First-principles data

Br-modified Ge(100) (4.7 Br atoms/nm² added to the clean p(2×2) buckled-dimer surface), recoil ejection of Br from the surface, outermost Br atom with 1 Br-Ge bond to the surface, recoil along the outward surface normal, 1.28 nm² cell, 0 K by r2SCAN molecular dynamics (remark: not checked against measurements) => outward kinetic energy left to the Br once it has escaped (estimated after a recoil of 3.774 eV) 0.22 eV, outward kinetic energy left to the Br once it has escaped (estimated after a recoil of 4.576 eV) 1.09 eV